Calculated properties

compound, system, method, remark, shortest bond length W-W [Å], longest bond length W-W [Å], bond length W-Cl (to the adsorbate) [Å]
W(110) (clean surface), "surface W atom (bonded to 10 W, and to Cl of the adsorbate; level with the adsorbate-free surface's top heavy atom; one of 7 alike) beside reacted WCl5 (split into Cl3W (on W) and 2 × Cl (on W)), surface concentration Γ = 0.88 nm⁻²", r²SCAN+rVV10, other products may be lower, 2.69, 3.17, 2.59